With LAK with a full core hole on r²SCAN geometries, we obtain for an O atom (neighbours Ga at 1.87 Å (which has 4 O), Ga at 1.93 Å (4 O), Ga at 2.01 Å (4 O); 1.69 Å from the defect) at an O vacancy (charge +2; the missing O was bonded to 3 Ga; nearest metals Ga at 1.7 Å, Ga at 2.1 Å, Ga at 2.2 Å, Ga at 2.4 Å and Ga at 3.2 Å) in amorphous oxide of In and Ga in the atomic ratio 1:5 (smeared by 1 eV, energy axis anchored to the peak position measured for ZnO) (remark: not checked against measurements; a learned potential made the glass) an O K-edge absorption intensity at the top of peak 1 of 3 (as a cross section) of 1.56 Mb, an O K-edge absorption cross section at the 2nd of 3 peaks of 0.72 Mb and an O K-edge XAS peak height (absolute cross section, 3rd of 3 peaks) of 0.46 Mb.